CsCd4As3 (space group R-3m), neutral As vacancy (4-fold site), 32-atom cell by DFT (LDA) -> DOS within ~0.4 eV of EF 0.131 states/eV per atom
Mg₅Cd (space group C2/m, No. 12), V_{Cd}⁰, 36 atoms per supercell by LAK -> DOS within ~0.4 eV of EF 0.350 states/eV per atom
Pt2GeSi (space group Pm), Pd substituting for Pt (site 2 of 8), 1 in 16 by DFT (r2SCAN) -> DOS within ~0.4 eV of EF 0.242 states/eV per atom
SnSi4Ge2C3 (space group Cm) by optB88-vdW -> DOS within ~0.4 eV of EF 0.097 states/eV per atom, mixing enthalpy with respect to Cm SnSi₄Ge₅ and Cm SnSi₄C₅ 278.1 meV/atom
bcc iron (space group Im3̄m, No. 229), Ti_{Fe}, site fraction 1/32 by DFT-PBEsol (remark: doubtful) -> DOS within ~0.4 eV of EF 0.892 states/eV per atom, spin polarization around the Fermi energy 30.82 %, net μ_spin per cell 64.24 μB, maximum site-projected spin moment 2.240 μB
SnSi2CGe2 (space group P1), P substituting for C (3-fold site), 1 in 6 by DFT (r2SCAN) -> DOS within ~0.4 eV of EF 0.126 states/eV per atom
CoCuGe2 (space group Pmn21), Pd substituting for Co, 25% Pd by DFT (r2SCAN) -> DOS within ~0.4 eV of EF 0.374 states/eV per atom
Ag₂Cr₃S₆Te (space group P6̄2m, No. 189) by DFT (r2SCAN) -> DOS within ~0.4 eV of EF 0.343 states/eV per atom, spin polarization around the Fermi energy 77.52 %, maximum site-projected spin moment 0.851 μB
PtNiAl3 (space group Cm), Si substituting for Al (next to 6 Al, 2 Ni and 3 Pt), under -0.5% of biaxial strain in the (11-20) plane, 1 in 18 by AM05 -> DOS within ~0.4 eV of EF 0.232 states/eV per atom
Sr2NbTiO6 (space group P4/mmm), neutral O vacancy (next to 1 Nb and 1 Ti), 30-atom cell by DFT-PBEsol -> DOS within ~0.4 eV of EF 0.306 states/eV per atom
Ta₆Fe₇ mu phase by optB86b-vdW -> DOS within ~0.4 eV of EF 1.105 states/eV per atom, spin polarization around the Fermi energy -8.44 %, maximum site-projected spin moment 1.252 μB
TaNb₅As₃P₃ (space group Cm, No. 8), Si_{As} (next to 4 Nb and 2 Ta), x_Si = 11.1% by DFT-PBEsol -> DOS within ~0.4 eV of EF 0.285 states/eV per atom
CaHgGeSb₂ (space group P6̄m2, No. 187), Na_{Ca}, site fraction 1/6 by TPSS -> DOS within ~0.4 eV of EF 0.484 states/eV per atom
cubic Laves phase Be₂Cu, Ni_{Cu}, site fraction 1/8 by DFT (r2SCAN) -> DOS within ~0.4 eV of EF 0.173 states/eV per atom
TiNbSi₄ (space group Amm2, No. 38), Ti_{Si}⁰ (site 3 of 4), 30 atoms per supercell by DFT-PBE -> DOS within ~0.4 eV of EF 0.433 states/eV per atom
SnGeSi (space group P3m1, No. 156), V_{Ge}⁰ (next to 4 Si), 24 atoms per supercell by optB88-vdW -> DOS within ~0.4 eV of EF 0.210 states/eV per atom